{"compound": "Mg5Pt", "space_group": "P-62m", "method": "r²SCAN", "shear modulus of elasticity [GPa]": 26.2, "modulus of elasticity [GPa]": 69.2, "Poisson's ratio ν": 0.32, "density ρ [g/cc]": 4.64, "inverse volume compressibility [GPa]": 63.4, "universal elastic anisotropy (A_U)": 0.96}
{"compound": "LaAl8", "space_group": "I4/mmm", "method": "r²SCAN", "shear modulus of elasticity [GPa]": 24.6, "modulus of elasticity [GPa]": 65.6, "Poisson's ratio ν": 0.33, "density ρ [g/cc]": 3.47, "inverse volume compressibility [GPa]": 65.4, "universal elastic anisotropy (A_U)": 0.67}